Simulation summary

Crystal & Symmetry & System & Functional & Volume [Å³ per atom] \\
\hline
NaLiC$_2$ & C2/c & - & GGA-PBE & 15.1 \\
Pb$_2$BiTaO$_6$ & P4/mmm & at 6 GPa & SevenNet-0 (machine-learned potential) & 14.9 \\
BaSrHgAs$_2$ & P3m1 & - & PET-MAD-S 1.6 (machine-learned potential) & 30.8 \\
SiGe & R3 & - & PET-OMat-S (machine-learned potential) & 21.9 \\
Li2ZrN2 & P-3m1 & - & GGA-PBE & 10.2 \\
VPtTe4 & C2/m & -0.75% uniaxial strain along [001] & PBE+D3(BJ) & 24.5 \\
Ag$_3$SBr & R3 & - & r²SCAN & 22.4 \\
Cd$_2$AsI & P-6m2 & - & GGA-PBEsol & 26.1 \\